{"formula": "Cu2GeHgSe2Te2", "sg": "C2", "xc": "r2SCAN+rVV10", "mean Bader basin volume (Cu) [Å³]": 16.0, "mean Bader basin volume (Hg) [Å³]": 27.3, "mean Bader basin volume (Ge) [Å³]": 19.0, "mean Bader basin volume (Te) [Å³]": 34.3, "mean Bader basin volume (Se) [Å³]": 28.3}
{"formula": "Au2MnZn2", "sg": "C2/m", "xc": "r²SCAN", "mean Bader basin volume (Mn) [Å³]": 11.8, "mean Bader basin volume (Au) [Å³]": 20.6, "mean Bader basin volume (Zn) [Å³]": 12.6}
{"formula": "Cs2Mo2O5(HAsO4)2·H2O", "sg": "P-1", "xc": "r²SCAN", "mean Bader basin volume (Cs) [Å³]": 36.7, "mean Bader basin volume (Mo) [Å³]": 9.2, "mean Bader basin volume (H) [Å³]": 1.9, "mean Bader basin volume (As) [Å³]": 7.5, "mean Bader basin volume (O) [Å³]": 16.9}
{"formula": "AsBr3F6", "sg": "P-1", "xc": "r2SCAN+rVV10", "mean Bader basin volume (As) [Å³]": 5.0, "mean Bader basin volume (Br) [Å³]": 29.8, "mean Bader basin volume (F) [Å³]": 14.7}